Computed values

Crystal	Symmetry	Case	Functional	Computed E_g (direct) [eV]
ZnTiF6	R-3	(11-20) surface, 13.3 Å film	hybrid DFT (HSE06)	4.081